First-principles data

At the r2SCAN+rVV10 level, a C atom (bonded to 3 H and Si; one of 2 alike) of gaseous dimethoxydimethylsilane (SiMe2(OMe)2) (free molecule) shows a bond length d(C-H) of 1.09 Å and a bond length d(C-Si) of 1.85 Å.
At the r²SCAN level, the Σ5 (001) twist grain boundary in bcc Ta (remark: not checked against measurements) shows a Griffith work of fracture to the crystal's plain, relaxed surfaces of 4.09 J/m2 and an ideal work of cleavage of the bulk crystal on the GB planes of 5.34 J/m2.
According to ωB97M-V/SMD//B3LYP-D4, the aqueous cleavage of the Si-N bond of Si(NH2)2F-NHSiH3 (a cluster model of silicon nitride) by NH2OH (by its O) (1 M etchant, 3 more waters treated explicitly, associative channel, distinct from the lowest-lying path found) (remark: this method missed its lab check; ωB97M-V's Si-N barriers are far below those from measured etch rates) has a Gibbs free energy of activation ΔG‡ at 25 °C for the greatest climb from the reactants or any previously reached minimum of 61.9 kJ/mol.
According to HSE06 on r2SCAN geometries, an O atom (bonded to 1 In, 1 Ga and 1 Zn at 1.86 to 2.09 Å) in a-In–Ga–Zn–O with cation ratio In:Ga:Zn = 2:2:1 (quenched, defect-free, sample ID 2) (remark: such values missed their lab check; a learned potential made the glass; the sign means little, as η is near 1) has a ¹⁷O quadrupole coupling constant (C_Q) of -3.67 MHz.
According to PBE0-D3(BJ)//ωB97X-D3(BJ), the reaction HfH2Cl(g) + e⁻ → HfHCl⁺(g) + H(g) + 2e⁻ (remark: not checked against measurements) has a thermochemical threshold E_th(0 K) of 10.23 eV.
At the PW6B95-D3(BJ)//ωB97X-D3(BJ) level, the gas-phase oxidative addition Rh(C2H4)Cp + SiH4 → RhH(C2H4)(SiH3)Cp (remark: the same calculation in ωB97M-V missed its lab check on transition metals' reaction enthalpies) shows a heat of reaction ΔH at 298 K of -158.7 kJ/mol.
According to transition-state theory on rev-vdW-DF2//r2SCAN+rVV10, the reaction Mo(C6H6)2 → C12H11Mo* + H* (by C-H scission) at a full inhibitor layer of bis(dimethylamino)dimethylsilane (bound by SiMe2(NMe2)2 → SiC6H17N2* + ½ H2; 2.0 per nm²), less one molecule per cell, on bare Mo(110) (1.54 nm² cell, gas at 10 Pa) (remark: not checked against measurements; a structure isn't fully relaxed; an unconfirmed saddle; its electronic state is in doubt; the inhibitors move aside, over an unknown barrier; with estimated vibrations) has a log10 of the reactive sticking coefficient at 250 °C of 0.0.
According to HSE06 on r2SCAN geometries, an O atom (bonded to 4 In at 2.13 to 2.33 Å) in a-In–Ga–Zn–O with cation ratio In:Ga:Zn = 4:1:1 (quenched, defect-free, sample ID 4) (remark: such values missed their lab check; a learned potential made the glass) has a ¹⁷O quadrupole coupling constant (C_Q) of 2.21 MHz.
At the rev-vdW-DF2 level, Ni(CO) adsorbed on the Ni (111) facet shows a q_Bader(ads) of -0.25 e, an adsorbate-induced work function change, one adsorbate per 0.85 nm² of -0.13 eV and a maximum harmonic vibrational wavenumber of the adsorbate of 1474 cm⁻¹.
At the rev-vdW-DF2 level, subsurface H_i in Al3Ti(110) (Al termination) (1.4 H nm⁻², minimum-energy site for 2.15 Å ≤ depth ≤ 4.3 Å) shows a lowest of three vibrational eigenfrequencies with only the H atom free to move of 510 cm⁻¹, a H local vibrational mode (LVM) frequency, middle of three, host frozen of 666 cm⁻¹ and a H vibrational frequency (highest of three modes, frozen lattice) of 1477 cm⁻¹.
According to PBEsol on r2SCAN+rVV10 geometries, a free-standing (011) film of 8 cation layers cut from polar orthorhombic (Pca21) HfO2 (polar axis c, with 1 × (O added as a peroxide) on each face per 37 Å² cell) (remark: not checked against measurements) has an energy of the parent bulk crystal relative to the bulk monoclinic (P21/c) phase of 60.0 meV per cation.
At the transition-state theory on r2SCAN+rVV10 level, RuO4 adsorbed on a full inhibitor layer of acetic acid (bound by AcOH + OH* → C2H3O2* + H2O; 0.7 per nm²) on methylated amorphous SiO2 (a model of SiOCH), with 2.8 Si-CH3 and 1.4 OH per nm² (1.45 nm² cell, gas at 10 Pa) (remark: not checked against measurements; one patch of a glass that a learned potential made; the slab may have a lower form; with estimated vibrations) shows a log10(θ) at adsorption-desorption equilibrium for the intact molecule, 250 °C, reactions ignored of -6.4.